Crystal  Functional  ΔE_seg (bulk reference) [eV]  Electron Schottky barrier shift ΔφBn [eV]  Volume expansion caused by the dopant [Å3]
indium replacing silicon at site 1 (surrounded by 1 Ti and 4 Si) in atomic plane 2 of sample 2 of an amorphous Ti0.50Si0.50 contact on silicon  r2SCAN (VASP, relaxed, spin orbit: False)  -1.32  0.147  8.42